Calculated properties

Compound, Symmetry, Method, Volume [Å³ per atom]
Cs6MgGe8, No. 58, hybrid DFT (HSE06), 40.2
InAlN2, Pmc21, DFT (r2SCAN), 12.8